Computed values

When an oxygen atom occupying a nitrogen lattice site in Ba₆N₂SbBi (No. 187) (sublattice concentration 1/6) is calculated with BLYP (remark: doubtful), the substitution energy is -3.1 eV. We ran MACE-MPA-0 (machine-learned potential) on As substituting for Si in TiGeSi (F222) (1 in 12) and found that its substitution energy is 0.0 eV. When N substituting for O (2-fold site) in Sr2HfZrO6 (I4/m) (1 in 18) is calculated with SevenNet-l3i5+D3(BJ) (machine-learned potential), the substitution energy is 5.2 eV. We ran LDA on a tantalum atom occupying a tin lattice site (site 2 of 2) in ordered Sn₀.₇₅Ge₀.₂₅O₂ (No. 71) (sublattice concentration 1/6) and found that its substitution energy is -4.1 eV. We ran PBE+D3(BJ) on a phosphorus atom occupying a sulfur lattice site in InAlS₃ (No. 161) (sublattice concentration 1/18) (remark: doubtful: it includes the strain energy of another functional's geometry) and found that its substitution energy is 2.4 eV. When a tin atom occupying a lead lattice site in Li₆PtPb₂ (No. 189) (sublattice concentration 1/6) is calculated with MACE-MPA-0 (machine-learned potential), the substitution energy is -0.3 eV. When a niobium atom occupying a zirconium lattice site in zirconium(III) nitride (No. 194) (sublattice concentration 1/18) is calculated with PET-OMAD-S (machine-learned potential), the substitution energy is 1.1 eV. We ran SevenNet-l3i5 (machine-learned potential) on a chlorine atom occupying an oxygen lattice site (4-fold site) in hexagonal lanthanum sesquioxide (No. 164) (sublattice concentration 1/18) and found that its substitution energy is 3.5 eV. When Cd substituting for Ga in wurtzite GaN (P63mc) (1 in 18) is calculated with PET-OMat-S (machine-learned potential), the substitution energy is 3.1 eV. When O substituting for N in Zr3CN2 (I4/mmm) (1 in 10) is calculated with SevenNet-l3i5 (machine-learned potential), the substitution energy is -1.6 eV. When Co substituting for Al in Mg2GaAl3O8 (R-3m) (1 in 6) is calculated with r2SCAN, the substitution energy is 4.9 eV. When an antimony atom occupying a sulfur lattice site in MgPbSSe (No. 160) (sublattice concentration 1/7) is calculated with rSCAN (remark: doubtful: it includes the strain energy of another functional's geometry), the substitution energy is 2.7 eV.